Crystal  Case  Theory  Remark  Result
the reaction SiIOC(CH3)(CHC(CH3)(O))* → SiOC(CH3)(CHC(CH3)(O))* + I* on Co/Si-terminated CoSi2(110)  -  r2SCAN+rVV10//rev-vdW-DF2  not checked against measurements  ΔE_rxn (species adsorbed separately) 0.01 eV
CH3CHOH adsorbed on Mo(110) precovered with 1.1 PhMe per nm²  1.75 nm² cell  rev-vdW-DF2  this method missed its lab check on clean surfaces; the clean surface's cell may differ in width  change in adsorption energy relative to the clean surface (positive = weaker binding) 0.07 eV